formula; case; functional; remark; result
one F atom replacing one O atom in amorphous Ga-Zn oxide (Ga:Zn atomic ratio 5:1); +1 charge state, F as fluoride coordinated to two Ga atoms at 1.87 and 1.90 Å; r²SCAN; a learned potential made the glass; "highest harmonic frequency from a partial Hessian of the defect atoms only 502 cm^-1; Bader effective charge of that F -0.78 e"
one Cl atom replacing one O atom in amorphous Ga-Zn oxide (Ga:Zn atomic ratio 2:1); charge -1, as a chloride ion, with two electrons trapped near it, with Cl bonded to Zn at 2.31 Å, Ga at 2.38 Å; r²SCAN; a learned potential made the glass; "highest harmonic frequency from a partial Hessian of the defect atoms only 292 cm^-1; Bader effective charge of that Cl -0.67 e"
interstitial O in amorphous In-Zn oxide (In:Zn = 2:1); charge -2, as an oxide ion, with O bonded to Zn at 1.95 Å, Zn at 2.07 Å, In at 2.18 Å, In at 2.19 Å; r²SCAN; a learned potential made the glass; "highest harmonic frequency from a partial Hessian of the defect atoms only 536 cm^-1; Bader effective charge of that O -1.30 e"
O interstitial in 3:1:2 (In:Ga:Zn) amorphous In-Ga-Zn oxide; charge -2, as an oxide ion, with O bonded to Zn at 1.93 Å, Ga at 1.98 Å, In at 2.08 Å; r²SCAN; a learned potential made the glass; "highest harmonic frequency from a partial Hessian of the defect atoms only 592 cm^-1; Bader effective charge of that O -1.29 e"
one F atom replacing one O atom in amorphous In-Zn oxide (In:Zn atomic ratio 5:1); charge state +1, fluoride ion, F–In bond lengths 2.20, 2.34 and 2.35 Å; r²SCAN; a learned potential made the glass; "highest harmonic frequency from a partial Hessian of the defect atoms only 342 cm^-1; Bader effective charge of that F -0.81 e"
Cl on O's site in amorphous In-Ga-Zn oxide (In:Ga:Zn = 1:2:1); charge +1, as a chloride ion, with Cl bonded to Ga at 2.38 Å, Zn at 2.44 Å; r²SCAN; a learned potential made the glass; "highest harmonic frequency from a partial Hessian of the defect atoms only 251 cm^-1; Bader effective charge of that Cl -0.65 e"